First-principles data

crystal	system	method	remark	segregation energy at the most stable site, relative to an interstitial site in bulk NiAl (negative = favourable) [eV]
interstitial nitrogen impurity at the Σ5 (310)[001] symmetric tilt grain boundary of CsCl-type NiAl	one solute atom per 0.78 nm²	r2SCAN	not checked against measurements	-1.37
interstitial F at the coincidence interface of NiAl(110) with Ta-terminated WC-type TaN(0001)	one solute atom per 1.51 nm², matched at 13:20 surface cells, rotated by 16.1°, TaN strained by 1.5% and -0.6%	RPBE	not checked against measurements; an idealized interface, with no sites tried inside the TaN	-1.39